{"compound": "an O vacancy with added S near the interface of amorphous Al2O3 on amorphous In3GaZn2O8", "system": "0.4 Å into the amorphous Al2O3 from interface 1", "method": "r²SCAN", "remark": "one site in one model; shallow levels aren't counted; the passivant doesn't stay bonded at the defect; its depth differs with its charge", "most stable defect charge state with the Fermi energy at the amorphous In3GaZn2O8 valence-band edge [e]": 4, "charge state of lowest formation energy at the conduction band minimum of amorphous In3GaZn2O8 [e]": 0.00}